PBEsol + Boltzmann transport predicts that Si-terminated C54 TiSi2(111) with a flat, clean surface (cut with its top layer 0.28 Å above the next (Si) layer, primitive surface cell, with a the shortest axis and c the longest) (remark: the same calculation in r2SCAN missed its lab check on pure metals) has a surface diffuseness 1 − p (0 = fully specular) of 0.530, an excess resistivity × film thickness per surface, thick-film limit, mean over current directions of 12.92 μΩ cm nm, a resistivity increase due to surface scattering times film thickness, per surface, for thick films carrying current along [11̄0] of 12.48 μΩ cm nm, an added resistivity times thickness per surface of a thick film (current perpendicular to [1-10]) of 13.37 μΩ cm nm, a drift-momentum loss fraction 1 − p on electron scattering, as calculated before relaxation (specular = 0) of 0.524 and an excess resistivity × film thickness per surface, thick-film limit, assuming completely diffuse surface scattering of 24.38 μΩ cm nm.
PBEsol + Boltzmann transport gives titanium adsorption system on fcc iridium (111) with one adsorbed atom per cell (102 Å² surface cell) (remark: the same calculation in r2SCAN missed its lab check) a surface diffuseness 1 − p (0 = fully specular) of 0.705, a slope of film resistivity versus inverse thickness per surface, thick-film limit of 4.14 μΩ cm nm, a diffuse scattering cross section per defect of 17.4 Å² and a defect-induced increase in the resistivity-thickness product, scaled to a defect density of 1 nm⁻² of 1.02 μΩ cm nm.
r2SCAN + Boltzmann transport predicts that C-covered bcc Mo(211) (8.2 C/nm², random deposition followed by annealing) (mean of 2 samples, 146 Å² surface cell) (remark: this method missed its lab check) has a surface diffuseness 1 − p (0 = fully specular) of 0.761, an excess resistivity × film thickness per surface, thick-film limit, mean over current directions of 8.73 μΩ cm nm, a resistivity increase due to surface scattering times film thickness, per surface, for thick films carrying current along [11̄1̄] of 7.60 μΩ cm nm and a resistivity increase due to surface scattering times film thickness, per surface, for thick films carrying current along [011̄] of 9.85 μΩ cm nm.